Relaxed structures from a DFT study of interstitial Na at the threading edge (a-type) dislocation in GaN (P63mc)

They can include metastable forms and reference structures, such as a clean host or a free molecule. Learned potentials proposed many of the starting structures, and made any amorphous part.

The defect in the dipole's cell (Ga340N340Na, charge +3), relaxed in r2SCAN:
681
Lattice="27.1054 0 -0.0001 1.511 27.6512 -0.0001 0 0 10.3674" pbc="T T T"
Ga 2.56 1.937 0.001
Ga 9.423 1.948 0
Ga 5.996 2.11 0.002
Ga 4.135 4.707 0.014
Ga 7.853 4.725 0.014
Ga 1.944 7.346 0.004
Ga 10.045 7.398 0.003
Ga 4.793 7.806 0.005
Ga 7.203 7.826 0.006
Ga 24.166 9.843 -0.001
Ga 27.197 10.038 0.002
Ga 11.896 10.128 0.001
Ga 3.001 10.393 0.005
Ga 8.983 10.437 0.005
Ga 5.991 10.636 0.007
Ga 19.519 12.535 0
Ga 22.579 12.558 0.001
Ga 25.596 12.748 0
Ga 1.444 13.058 -0.001
Ga 10.53 13.129 -0.001
Ga 4.447 13.291 0.004
Ga 7.521 13.312 0.005
Ga 21.038 15.263 -0.001
Ga 18.028 15.387 0.004
Ga 24.042 15.434 0.005
Ga 2.899 15.983 0
Ga 9.049 16.026 0
Ga 5.972 16.07 0.001
Ga 19.585 18.067 0.023
Ga 22.474 18.093 0.023
Ga 1.302 18.689 0
Ga 4.392 18.805 -0.001
Ga 10.61 18.753 -0.001
Ga 15.394 21.32 0.011
Ga 26.678 21.373 0.011
Ga 2.721 21.507 -0.001
Ga 12.271 21.463 -0.001
Ga 21.037 23.824 0.009
Ga 17.489 23.915 0.002
Ga 24.585 23.94 0.003
Ga 27.984 24.131 -0.001
Ga 2.455 26.857 -0.001
Ga 12.542 26.851 -0.001
Na 21.023 21.247 0.294
N 19.524 7.003 1.949
N 22.738 7.025 1.95
N 17.974 9.807 1.941
N 21.079 9.771 1.941
N 24.176 9.85 1.942
N 14.899 9.945 1.944
N 27.22 10.045 1.945
N 11.869 10.139 1.946
N 3.039 10.377 1.933
N 8.94 10.421 1.933
N 5.988 10.661 1.92
N 19.525 12.549 1.934
N 22.576 12.571 1.934
N 16.499 12.693 1.939
N 25.587 12.764 1.939
N 13.505 12.909 1.942
N 1.438 13.065 1.937
N 10.532 13.135 1.938
N 4.438 13.3 1.934
N 7.528 13.321 1.934
N 21.037 15.276 1.918
N 18.041 15.413 1.936
N 24.028 15.458 1.937
N 15.079 15.677 1.941
N 26.977 15.779 1.939
N 12.085 15.878 1.94
N 2.887 15.994 1.938
N 9.059 16.036 1.938
N 5.971 16.075 1.939
N 19.571 18.083 1.936
N 22.488 18.103 1.934
N 16.683 18.433 1.935
N 25.372 18.494 1.934
N 13.674 18.621 1.941
N 1.294 18.7 1.94
N 4.389 18.808 1.942
N 7.511 18.828 1.942
N 10.618 18.762 1.942
N 18.548 21.137 1.934
N 23.505 21.163 1.935
N 9.106 21.547 1.95
N 5.907 21.562 1.95
N 19.521 1.526 1.959
N 16.191 1.585 1.961
N 22.859 1.573 1.961
N 12.814 1.748 1.962
N 26.254 1.729 1.962
N 2.565 1.917 1.967
N 9.418 1.932 1.968
N 5.995 2.094 1.978
N 17.88 4.274 1.955
N 21.165 4.26 1.955
N 24.475 4.333 1.958
N 14.583 4.369 1.959
N 0.736 4.495 1.965
N 11.236 4.535 1.966
N 4.175 4.711 1.983
N 7.812 4.731 1.983
N 16.317 7.068 1.95
N 25.966 7.139 1.953
N 13.109 7.207 1.954
N 2.113 7.356 1.959
N 9.872 7.41 1.96
N 5.21 7.801 1.951
N 6.784 7.813 1.951
N 15.449 21.307 1.962
N 26.621 21.353 1.961
N 2.703 21.496 1.951
N 12.291 21.457 1.951
N 21.032 23.619 1.962
N 17.488 23.888 1.966
N 24.583 23.905 1.966
N 14.116 24.074 1.958
N 27.977 24.096 1.958
N 4.209 24.236 1.957
N 10.799 24.223 1.957
N 7.508 24.28 1.957
N 19.348 26.453 1.966
N 22.717 26.454 1.966
N 15.933 26.64 1.962
N 26.149 26.641 1.962
N 2.451 26.825 1.961
N 12.547 26.824 1.962
N 5.835 26.978 1.965
N 9.177 26.978 1.965
Ga 19.888 19.902 2.5
Ga 22.169 19.922 2.501
Ga 17.85 0.672 2.588
Ga 21.192 0.672 2.588
Ga 14.471 0.827 2.59
Ga 24.587 0.826 2.59
Ga 0.889 1.004 2.594
Ga 11.085 1.006 2.593
Ga 4.308 1.17 2.594
Ga 7.681 1.171 2.593
Ga 16.219 3.434 2.588
Ga 19.52 3.377 2.587
Ga 22.828 3.42 2.589
Ga 12.886 3.584 2.592
Ga 26.181 3.561 2.593
Ga 2.477 3.743 2.602
Ga 9.505 3.76 2.601
Ga 5.996 3.954 2.609
Ga 17.908 6.117 2.588
Ga 21.134 6.102 2.588
Ga 14.686 6.211 2.589
Ga 24.372 6.171 2.589
Ga 0.523 6.322 2.59
Ga 11.454 6.367 2.589
Ga 3.804 6.508 2.604
Ga 8.19 6.531 2.604
Ga 19.519 8.841 2.59
Ga 16.401 8.909 2.591
Ga 22.65 8.861 2.591
Ga 25.756 8.974 2.594
Ga 13.324 9.051 2.594
Ga 1.697 9.184 2.602
Ga 10.296 9.246 2.601
Ga 4.606 9.579 2.601
Ga 7.385 9.598 2.6
Ga 17.977 11.638 2.59
Ga 21.057 11.598 2.59
Ga 24.132 11.681 2.592
Ga 14.942 11.79 2.591
Ga 27.153 11.892 2.594
Ga 11.947 11.997 2.592
Ga 3.005 12.214 2.596
Ga 8.977 12.258 2.595
Ga 5.989 12.436 2.6
Ga 19.509 14.362 2.589
Ga 22.576 14.384 2.589
Ga 16.49 14.525 2.59
Ga 25.59 14.597 2.591
Ga 13.52 14.761 2.588
Ga 1.441 14.904 2.591
Ga 10.529 14.975 2.59
Ga 4.448 15.115 2.595
Ga 7.509 15.136 2.594
Ga 21.036 17.061 2.577
Ga 18.038 17.231 2.587
Ga 24.031 17.276 2.587
Ga 15.116 17.525 2.586
Ga 26.95 17.619 2.587
Ga 12.105 17.718 2.588
Ga 2.87 17.821 2.591
Ga 5.956 17.901 2.591
Ga 9.05 17.864 2.59
Ga 16.935 20.253 2.599
Ga 25.129 20.308 2.6
Ga 1.154 20.523 2.593
Ga 13.821 20.452 2.591
Ga 4.324 20.636 2.589
Ga 10.675 20.593 2.588
Ga 7.505 20.658 2.588
Ga 19.113 22.909 2.585
Ga 22.95 22.931 2.586
Ga 15.733 23.128 2.585
Ga 26.347 23.169 2.586
Ga 2.579 23.323 2.587
Ga 12.417 23.287 2.586
Ga 5.87 23.393 2.587
Ga 9.14 23.38 2.587
Ga 21.031 25.543 2.593
Ga 17.588 25.721 2.591
Ga 24.484 25.736 2.591
Ga 14.196 25.904 2.59
Ga 27.896 25.923 2.591
Ga 4.173 26.07 2.59
Ga 7.507 26.117 2.59
Ga 10.832 26.058 2.589
N 19.519 3.392 4.548
N 22.831 3.441 4.549
N 16.214 3.452 4.549
N 17.909 6.122 4.541
N 21.131 6.109 4.541
N 14.699 6.214 4.541
N 24.359 6.179 4.542
N 0.471 6.321 4.541
N 11.509 6.362 4.541
N 3.639 6.503 4.54
N 8.358 6.524 4.54
N 19.516 8.836 4.534
N 16.397 8.899 4.534
N 22.649 8.856 4.534
N 13.329 9.035 4.535
N 25.754 8.963 4.535
N 1.685 9.162 4.539
N 10.312 9.219 4.54
N 4.567 9.555 4.516
N 7.428 9.575 4.516
N 17.965 11.622 4.529
N 21.058 11.586 4.529
N 24.147 11.665 4.53
N 14.931 11.773 4.532
N 27.169 11.873 4.534
N 11.933 11.97 4.535
N 3.015 12.191 4.527
N 8.97 12.235 4.528
N 5.99 12.397 4.518
N 19.5 14.338 4.521
N 22.591 14.36 4.522
N 16.487 14.517 4.529
N 25.598 14.588 4.53
N 13.51 14.739 4.533
N 1.451 14.886 4.53
N 10.518 14.955 4.531
N 4.454 15.092 4.528
N 7.501 15.113 4.528
N 21.04 16.997 4.496
N 18.076 17.236 4.52
N 23.999 17.282 4.521
N 15.14 17.512 4.534
N 26.929 17.609 4.533
N 12.112 17.705 4.535
N 2.862 17.81 4.534
N 5.951 17.89 4.533
N 9.047 17.851 4.534
N 20.244 19.851 4.533
N 21.816 19.865 4.534
N 13.884 20.448 4.546
N 28.198 20.523 4.545
N 4.304 20.638 4.542
N 10.693 20.591 4.542
N 7.502 20.659 4.541
N 2.565 23.339 4.549
N 12.43 23.299 4.549
N 5.866 23.408 4.547
N 9.142 23.393 4.547
N 17.845 0.693 4.554
N 21.197 0.695 4.554
N 14.467 0.852 4.553
N 24.589 0.855 4.553
N 0.894 1.041 4.556
N 11.079 1.038 4.557
N 4.315 1.213 4.563
N 7.674 1.212 4.563
N 12.882 3.605 4.552
N 26.183 3.588 4.552
N 2.483 3.779 4.565
N 9.499 3.793 4.565
N 5.996 4.032 4.584
N 17.116 20.248 4.555
N 24.952 20.305 4.554
N 19.201 22.931 4.556
N 22.866 22.953 4.556
N 15.77 23.136 4.552
N 26.311 23.181 4.552
N 21.032 25.569 4.566
N 17.598 25.736 4.558
N 24.473 25.755 4.558
N 14.2 25.927 4.554
N 27.891 25.95 4.554
N 4.175 26.101 4.554
N 7.506 26.143 4.553
N 10.829 26.085 4.554
Ga 16.187 1.611 5.179
Ga 19.52 1.55 5.178
Ga 22.861 1.602 5.179
Ga 12.819 1.767 5.182
Ga 26.249 1.753 5.182
Ga 2.558 1.934 5.184
Ga 9.424 1.945 5.184
Ga 5.996 2.107 5.186
Ga 17.882 4.289 5.177
Ga 21.161 4.277 5.178
Ga 24.464 4.35 5.179
Ga 14.593 4.381 5.178
Ga 0.71 4.499 5.182
Ga 11.263 4.535 5.181
Ga 4.135 4.706 5.198
Ga 7.854 4.724 5.198
Ga 19.521 7.008 5.177
Ga 22.72 7.03 5.178
Ga 16.332 7.07 5.177
Ga 25.913 7.141 5.179
Ga 13.164 7.206 5.177
Ga 1.944 7.347 5.188
Ga 10.046 7.399 5.187
Ga 4.793 7.807 5.189
Ga 7.202 7.827 5.19
Ga 17.972 9.799 5.18
Ga 21.074 9.764 5.18
Ga 24.167 9.843 5.183
Ga 14.909 9.937 5.18
Ga 27.195 10.042 5.186
Ga 11.897 10.13 5.184
Ga 3 10.395 5.189
Ga 8.983 10.438 5.189
Ga 5.991 10.637 5.191
Ga 19.518 12.531 5.182
Ga 22.581 12.553 5.183
Ga 16.494 12.683 5.18
Ga 25.59 12.758 5.182
Ga 13.501 12.893 5.181
Ga 1.441 13.063 5.183
Ga 10.531 13.131 5.183
Ga 4.446 13.293 5.188
Ga 7.521 13.314 5.188
Ga 21.038 15.239 5.185
Ga 18.049 15.407 5.177
Ga 24.021 15.454 5.177
Ga 15.075 15.658 5.18
Ga 26.982 15.767 5.182
Ga 12.08 15.864 5.182
Ga 2.894 15.986 5.184
Ga 9.051 16.027 5.184
Ga 5.97 16.071 5.185
Ga 19.647 18.082 5.151
Ga 22.415 18.102 5.153
Ga 16.723 18.408 5.186
Ga 25.336 18.474 5.187
Ga 13.693 18.604 5.183
Ga 1.277 18.689 5.184
Ga 4.382 18.805 5.183
Ga 7.508 18.825 5.183
Ga 10.621 18.753 5.183
Ga 18.845 21.105 5.17
Ga 23.214 21.131 5.169
Ga 15.548 21.295 5.164
Ga 26.526 21.346 5.165
Ga 2.672 21.499 5.179
Ga 9.113 21.55 5.18
Ga 12.322 21.455 5.178
Ga 5.898 21.567 5.18
Ga 21.031 23.692 5.187
Ga 17.513 23.894 5.185
Ga 24.558 23.915 5.186
Ga 14.129 24.085 5.181
Ga 27.964 24.112 5.182
Ga 10.802 24.234 5.18
Ga 4.205 24.251 5.181
Ga 7.507 24.291 5.181
Ga 19.339 26.491 5.177
Ga 22.725 26.493 5.177
Ga 15.934 26.662 5.182
Ga 26.147 26.669 5.183
Ga 2.45 26.849 5.182
Ga 12.547 26.844 5.182
Ga 5.837 26.995 5.182
Ga 9.175 26.992 5.182
N 19.521 1.526 7.143
N 16.19 1.585 7.144
N 22.859 1.573 7.144
N 12.816 1.747 7.146
N 26.253 1.728 7.146
N 17.88 4.274 7.139
N 21.165 4.26 7.139
N 24.475 4.333 7.142
N 14.583 4.369 7.142
N 0.736 4.494 7.149
N 11.237 4.535 7.149
N 19.523 7.002 7.132
N 22.738 7.024 7.133
N 16.317 7.068 7.134
N 25.966 7.139 7.137
N 13.109 7.208 7.137
N 2.113 7.357 7.143
N 9.872 7.41 7.143
N 5.209 7.802 7.134
N 6.783 7.814 7.135
N 17.974 9.806 7.125
N 21.079 9.769 7.124
N 24.176 9.849 7.126
N 14.9 9.947 7.127
N 27.219 10.047 7.128
N 11.87 10.139 7.129
N 3.038 10.378 7.116
N 8.941 10.421 7.116
N 5.988 10.662 7.104
N 19.525 12.546 7.117
N 22.576 12.568 7.117
N 16.501 12.695 7.12
N 25.584 12.768 7.121
N 13.506 12.91 7.125
N 1.436 13.067 7.121
N 10.533 13.136 7.121
N 4.437 13.301 7.117
N 7.528 13.322 7.118
N 21.037 15.269 7.109
N 18.05 15.414 7.11
N 24.018 15.462 7.11
N 15.084 15.679 7.124
N 26.971 15.782 7.122
N 12.088 15.88 7.123
N 2.884 15.995 7.121
N 9.059 16.036 7.122
N 5.97 16.075 7.122
N 19.605 18.073 7.072
N 22.45 18.099 7.075
N 16.703 18.431 7.127
N 25.351 18.493 7.127
N 13.683 18.622 7.125
N 1.285 18.701 7.124
N 4.385 18.808 7.125
N 7.511 18.827 7.126
N 10.621 18.762 7.125
N 18.661 21.129 7.1
N 23.4 21.156 7.099
N 15.46 21.318 7.109
N 26.612 21.364 7.109
N 2.699 21.497 7.127
N 9.108 21.547 7.13
N 12.295 21.459 7.127
N 5.906 21.562 7.13
N 14.12 24.072 7.141
N 27.973 24.094 7.141
N 4.208 24.236 7.14
N 10.8 24.222 7.14
N 7.508 24.28 7.14
N 19.346 26.456 7.147
N 22.718 26.457 7.147
N 15.937 26.634 7.146
N 26.145 26.636 7.146
N 2.451 26.824 7.144
N 12.547 26.823 7.144
N 5.835 26.977 7.148
N 9.178 26.977 7.148
N 2.565 1.917 7.151
N 9.418 1.931 7.151
N 5.995 2.093 7.161
N 4.175 4.711 7.166
N 7.812 4.731 7.167
N 21.032 23.626 7.177
N 17.506 23.868 7.153
N 24.566 23.887 7.153
Ga 21.031 25.553 7.747
Ga 17.848 0.673 7.768
Ga 21.194 0.673 7.768
Ga 14.472 0.825 7.773
Ga 24.585 0.823 7.773
Ga 0.889 1.003 7.776
Ga 11.085 1.005 7.776
Ga 4.308 1.17 7.777
Ga 7.681 1.171 7.777
Ga 16.218 3.435 7.771
Ga 19.52 3.377 7.771
Ga 22.829 3.42 7.772
Ga 12.886 3.583 7.775
Ga 26.18 3.56 7.776
Ga 2.477 3.742 7.785
Ga 9.505 3.76 7.784
Ga 5.996 3.954 7.792
Ga 17.908 6.117 7.771
Ga 21.134 6.101 7.771
Ga 14.686 6.211 7.772
Ga 24.372 6.171 7.773
Ga 0.523 6.322 7.774
Ga 11.454 6.367 7.773
Ga 3.803 6.508 7.787
Ga 8.19 6.531 7.787
Ga 19.519 8.84 7.773
Ga 16.4 8.909 7.774
Ga 22.65 8.861 7.775
Ga 25.757 8.974 7.778
Ga 13.324 9.052 7.777
Ga 1.696 9.185 7.785
Ga 10.297 9.247 7.785
Ga 4.606 9.58 7.784
Ga 7.385 9.599 7.784
Ga 17.977 11.636 7.775
Ga 21.057 11.595 7.775
Ga 24.133 11.68 7.776
Ga 14.944 11.791 7.774
Ga 27.151 11.894 7.776
Ga 11.948 11.998 7.776
Ga 3.004 12.215 7.779
Ga 8.977 12.259 7.779
Ga 5.988 12.437 7.784
Ga 19.507 14.353 7.778
Ga 22.578 14.376 7.778
Ga 16.493 14.524 7.773
Ga 25.586 14.598 7.774
Ga 13.522 14.762 7.772
Ga 1.438 14.905 7.775
Ga 10.531 14.976 7.774
Ga 4.446 15.116 7.778
Ga 7.509 15.137 7.778
Ga 21.035 17.037 7.788
Ga 18.041 17.209 7.783
Ga 24.026 17.256 7.785
Ga 15.118 17.524 7.775
Ga 26.946 17.618 7.777
Ga 12.108 17.72 7.772
Ga 2.867 17.822 7.775
Ga 5.955 17.901 7.774
Ga 9.051 17.864 7.773
Ga 16.894 20.265 7.761
Ga 25.167 20.323 7.761
Ga 1.154 20.528 7.765
Ga 13.82 20.457 7.764
Ga 4.323 20.637 7.768
Ga 10.676 20.594 7.768
Ga 7.505 20.658 7.769
Ga 19.148 22.913 7.797
Ga 22.917 22.936 7.796
Ga 15.735 23.132 7.771
Ga 26.345 23.173 7.771
Ga 2.579 23.323 7.769
Ga 12.417 23.288 7.769
Ga 5.87 23.393 7.77
Ga 9.14 23.379 7.77
Ga 17.593 25.714 7.768
Ga 24.479 25.73 7.768
Ga 14.196 25.904 7.771
Ga 27.896 25.923 7.772
Ga 4.173 26.07 7.772
Ga 7.507 26.117 7.772
Ga 10.832 26.058 7.772
Ga 19.602 19.739 7.903
Ga 22.458 19.766 7.904
N 17.841 0.705 9.736
N 21.201 0.707 9.736
N 14.465 0.858 9.736
N 24.592 0.862 9.736
N 0.896 1.047 9.739
N 11.076 1.043 9.739
N 4.316 1.216 9.747
N 7.673 1.215 9.747
N 19.519 3.396 9.731
N 22.832 3.446 9.732
N 16.213 3.456 9.732
N 12.882 3.607 9.736
N 26.184 3.591 9.736
N 2.484 3.782 9.748
N 9.498 3.795 9.748
N 17.909 6.124 9.725
N 21.131 6.111 9.725
N 14.699 6.215 9.725
N 24.359 6.181 9.725
N 0.471 6.322 9.725
N 11.508 6.362 9.725
N 3.639 6.503 9.723
N 8.358 6.524 9.723
N 19.516 8.837 9.717
N 16.398 8.899 9.718
N 22.649 8.857 9.718
N 13.327 9.033 9.719
N 25.754 8.963 9.718
N 1.687 9.16 9.722
N 10.311 9.218 9.723
N 4.568 9.554 9.699
N 7.428 9.574 9.699
N 17.967 11.623 9.713
N 21.058 11.587 9.713
N 24.145 11.665 9.714
N 14.926 11.766 9.715
N 27.174 11.866 9.716
N 11.93 11.967 9.719
N 3.017 12.188 9.71
N 8.969 12.233 9.711
N 5.99 12.395 9.702
N 19.5 14.346 9.707
N 22.59 14.367 9.708
N 16.472 14.498 9.71
N 25.613 14.569 9.71
N 13.501 14.732 9.716
N 1.46 14.879 9.713
N 10.513 14.952 9.714
N 4.458 15.089 9.711
N 7.5 15.111 9.711
N 21.038 17.048 9.697
N 18.027 17.19 9.705
N 24.046 17.236 9.706
N 15.101 17.497 9.716
N 26.965 17.594 9.715
N 12.094 17.699 9.717
N 2.879 17.804 9.716
N 9.041 17.848 9.716
N 5.956 17.887 9.716
N 19.61 19.8 9.696
N 22.46 19.826 9.697
N 16.823 20.255 9.705
N 25.243 20.316 9.704
N 1.185 20.525 9.719
N 13.789 20.451 9.72
N 4.332 20.638 9.721
N 10.662 20.591 9.722
N 7.502 20.658 9.722
N 15.736 23.148 9.74
N 26.345 23.195 9.739
N 2.58 23.346 9.733
N 12.415 23.306 9.733
N 5.87 23.412 9.731
N 9.137 23.396 9.731
N 21.033 25.625 9.728
N 17.59 25.75 9.736
N 24.482 25.77 9.736
N 14.192 25.939 9.735
N 27.9 25.963 9.735
N 4.179 26.107 9.737
N 7.506 26.146 9.737
N 10.826 26.091 9.737
N 5.996 4.033 9.767
N 19.153 22.913 9.766
N 22.915 22.94 9.765
Ga 16.184 1.617 10.363
Ga 19.52 1.556 10.362
Ga 22.864 1.609 10.363
Ga 12.817 1.771 10.365
Ga 26.251 1.757 10.366
Ga 17.882 4.291 10.361
Ga 21.161 4.279 10.361
Ga 14.592 4.383 10.362
Ga 24.465 4.352 10.362
Ga 0.711 4.5 10.366
Ga 11.262 4.536 10.365
Ga 19.522 7.008 10.361
Ga 22.72 7.031 10.362
Ga 16.332 7.07 10.361
Ga 25.913 7.141 10.363
Ga 13.163 7.205 10.361
Ga 17.973 9.799 10.364
Ga 21.074 9.765 10.365
Ga 14.907 9.934 10.364
Ga 16.488 12.673 10.365
Ga 13.498 12.889 10.364
Ga 15.065 15.649 10.363
Ga 26.992 15.758 10.365
Ga 12.074 15.861 10.365
Ga 16.679 18.397 10.36
Ga 25.377 18.465 10.36
Ga 13.666 18.604 10.366
Ga 7.508 18.825 10.366
Ga 18.44 21.096 10.353
Ga 23.617 21.132 10.355
Ga 5.91 21.57 10.365
Ga 9.1 21.553 10.365
Ga 14.109 24.103 10.366
Ga 10.793 24.241 10.365
Ga 4.213 24.259 10.365
Ga 7.507 24.296 10.365
Ga 19.324 26.513 10.365
Ga 22.741 26.517 10.365
Ga 15.926 26.671 10.366
Ga 26.155 26.679 10.366
Ga 5.839 26.999 10.366
Ga 9.173 26.997 10.366
